Simulation summary

aqueous cleavage of the Si-H bond of Si(OH)-H on an edge of a ten-atom cage cut from silicon and capped with H, as on a (100) face (a cluster model of silicon) by F⁻ with NH4⁺, microsolvated by 3 additional H2O, c(preassociated etchant) = 1 mol/L, associative path by B3LYP-D4/C-PCM (remark: this method missed its lab check) => rise in G at 25 °C evaluated between the same two points as the ωB97M-V barrier 89.4 kJ/mol
Hf0.5Zr0.5O2 (polar orthorhombic, No. 29) doped with Mg and Nb on 6.25% and 12.5% of the cation sites respectively, 0 GPa, one Hf13Zr13Nb4Mg2O64 quasirandom supercell, spatially uniform +P to −P switching, cross-plane oxygen motion through Pbcm by DFT-r2SCAN (remark: the same calculation in r2SCAN+rVV10 missed its lab check; real films switch at far lower fields) => intrinsic coercive field from the maximum slope of the switching path, forward 15.9 MV/cm, backward intrinsic coercive field (maximum-slope estimate from the switching path) 17.7 MV/cm
reaction RhCp(CO)2* + H* → Rh(CO)2* + CpH* on Rh(100) by harmonic transition-state theory on optB88-vdW//rev-vdW-DF2 (remark: the same calculation in rev-vdW-DF2 missed its lab check on barriers; an adsorbate's ring lies on the surface, and has nearly left its metal; the saddle is only one stage's, and another may be higher; DFT didn't follow the whole path) => base-10 logarithm of the per-site forward rate constant in s⁻¹ at 200 °C and unit coverages 2.2, base-10 logarithm of the per-site forward rate constant in s⁻¹ at 300 °C and unit coverages 4.1, base-10 logarithm of the per-site forward rate constant in s⁻¹ at 400 °C and unit coverages 5.4
a-GeSe, reaction Ge-Se + HCl → Ge-Cl + H-Se of one molecule with one Ge-Se bond, scission of a representative 2.4 Å bond, with 4 Se around the attacked germanium and 2 Ge subtending 98° at the leaving selenium by r2SCAN on r2SCAN+rVV10 geometries (remark: barely checked against measurements; a learned potential made the glass; probably about 0.2 eV too low, to judge by coupled cluster on molecules; the highest of 2 saddles; a higher saddle may lie on the way) => relative TS energy ΔE_TS (w.r.t. the gas-phase reactant and guest-free glass) 1.20 eV, reaction barrier measured from the molecule's most stable state beside the bond 0.79 eV